DFT results

DFT-r2SCAN predicts that Cu8In6Sn6BiSb3 (space group Pm) has an atomic volume of 22.1 Å^3/atom.